First-principles data

Calculations on Ga2B2N3As (Pmm2) with r2SCAN+rVV10 yield a volume of 14 Å³ per atom.
Calculations on PtNi7Si8 (Cm) (7.5 GPa) with MACE-MPA-0 (machine-learned potential) yield a volume of 12 Å³ per atom.